With r2SCAN meta-GGA, we obtain for the (10-11) surface of Mn2Te3 in P63/mcm (4.0 Å film) (remark: doubtful: it includes the strain energy of another functional's geometry) a surface energy of 0.28 J/m2. With rev-vdW-DF2, we obtain for a (100)-oriented Pt4Pd4Bi surface in I4/mmm, #139 (8.5 Å film) (remark: doubtful: it includes the strain energy of another functional's geometry) a surface energy of 1.90 J/m2. Calculations on a (110)-oriented Pd4Cu5 surface in I4/mmm, #139 (17.0 Å film) with HSE06 hybrid DFT (remark: doubtful: it includes the strain energy of another functional's geometry) yield a surface energy of 1.37 J/m2. With PET-OMAD-S (machine-learned potential), we obtain for the (010) surface of Pb4SSeTe2 in Cm (11.0 Å film) a surface energy of 0.43 J/m2. Calculations on a (11-20)-oriented Eu2H3Br surface in P-3m1, #164 (7.9 Å film) with r2SCAN meta-GGA (remark: doubtful: it includes the strain energy of another functional's geometry) yield a surface energy of 0.59 J/m2. Calculations on the (001) surface of Mg8PdAu2 in Immm (12.5 Å film) with r2SCAN+SOC (remark: doubtful: it includes the strain energy of another functional's geometry) yield a surface energy of 0.99 J/m2. With DFT-LDA, we obtain for a (11-20)-oriented MgLaPd4In2 surface in R-3m, #166 (4.5 Å film) (remark: doubtful: it includes the strain energy of another functional's geometry) a surface energy of 1.20 J/m2. With MACE-MPA-0 (machine-learned potential), we obtain for the (0001) surface of α-Ga2O3 in R-3c (4.5 Å film) a surface energy of 1.11 J/m2. Calculations on a (010)-oriented Tl2PdHgCl6 surface in C2/m, #12 (10.2 Å film) with MACE-MPA-0 (machine-learned potential) yield a surface energy of 0.14 J/m2. With r2SCAN meta-GGA, we obtain for the (100) surface of CaCoNiSi2 in I-4m2 (3.9 Å film) a surface energy of 1.65 J/m2. With HSE06 hybrid DFT, we obtain for the (100) surface of Ti4VIr3 in I4/mmm (4.3 Å film) (remark: doubtful: it includes the strain energy of another functional's geometry) a surface energy of 2.09 J/m2. Calculations on the (100) surface of Ag2TeS in Cmc21 (11.1 Å film) with r2SCAN meta-GGA yield a surface energy of 0.30 J/m2. With DFT-LDA, we obtain for a (100)-oriented Sc2Zn2Sn surface in P4/mbm, #127 (10.2 Å film) (remark: doubtful: it includes the strain energy of another functional's geometry) a surface energy of 1.46 J/m2. Calculations on a (100)-oriented PtPdZn4 surface in C2/m, #12 (4.1 Å film) with GGA-PBEsol yield a surface energy of 1.18 J/m2. With GGA-PBEsol, we obtain for a (11-20)-oriented CaRhSb2 surface in R3m, #160 (6.4 Å film) a surface energy of 0.83 J/m2. With rMS-RPBEl, we obtain for the (0001) surface of NiSnSb in R-3m (7.0 Å film) a surface energy of 0.37 J/m2. Calculations on a (111)-oriented ordered W0.5Mo0.5 surface in Fd-3m, #227 (14.5 Å film) with r2SCAN meta-GGA yield a surface energy of 3.68 J/m2. With MACE-MPA-0 (machine-learned potential), we obtain for a (100)-oriented ordered SrZr0.5Ti0.5O3 surface in I4/m, #87 (11.2 Å film) a surface energy of 0.90 J/m2. When CaF2 (Fm-3m) is measured, the surface energy is 0.45 J/m² (298 K). With r2SCAN+rVV10, we obtain for a (311)-oriented cubic calcium difluoride surface (9.8 Å film) a surface energy of 1.21 J/m2. Calculations on a (11-20)-oriented Zr4SnC2Se surface in P-6m2, #187 (6.8 Å film) with GGA-PBEsol yield a surface energy of 2.17 J/m2. Calculations on a (001)-oriented NbNi2 surface in I4/mmm, #139 (3.9 Å film) with r2SCAN+rVV10 (remark: doubtful: it includes the strain energy of another functional's geometry) yield a surface energy of 2.86 J/m2. Calculations on a (110)-oriented YScInAl surface in F-43m, #216 (10.0 Å film) with MACE-MPA-0 (machine-learned potential) yield a surface energy of 0.98 J/m2. With HSE06 hybrid DFT, we obtain for a (11-20)-oriented SrPtGa surface in P-6m2, #187 (6.5 Å film) (remark: doubtful: it includes the strain energy of another functional's geometry) a surface energy of 0.90 J/m2. Calculations on a (100)-oriented Co4Ni surface in C2/m, #12 (10.6 Å film) with MEAM (force field) yield a surface energy of 2.00 J/m2. Calculations on a (010)-oriented Co2Pt2Cu surface in Imm2, #44 (7.2 Å film) with SevenNet-0 (machine-learned potential) yield a surface energy of 1.73 J/m2. Calculations on a (110)-oriented Sr2AgGa surface in P4/mmm, #123 (13.5 Å film) with r2SCAN meta-GGA yield a surface energy of 0.54 J/m2. With GGA-PBEsol, we obtain for the (110) surface of CoPt4Ni in P4/mmm (5.7 Å film) a surface energy of 2.48 J/m2. With EAM (force field), we obtain for a (010)-oriented NiCu2Al2 surface in Cm, #8 (5.3 Å film) a surface energy of 1.42 J/m2. With SCAN+rVV10, we obtain for a (001)-oriented KGaSe2 surface in C2/c, #15 (10.7 Å film) (remark: doubtful: it includes the strain energy of another functional's geometry) a surface energy of 0.40 J/m2. With PET-MAD-S 1.6 (machine-learned potential), we obtain for a (110)-oriented AgZn4 surface in Immm, #71 (9.2 Å film) (remark: doubtful: the cells may differ in a second way, such as a distortion that only some of them made, so their differences needn't come from the stated change) a surface energy of 0.58 J/m2. With r2SCAN+rVV10+SOC, we obtain for a (110)-oriented CsAuC2 surface in P4/mmm, #123 (10.0 Å film) a surface energy of 0.21 J/m2. Calculations on a (001)-oriented V5Al2 surface in C2/m, #12 (13.2 Å film) with HSE06 hybrid DFT (remark: doubtful: it includes the strain energy of another functional's geometry) yield a surface energy of 2.62 J/m2.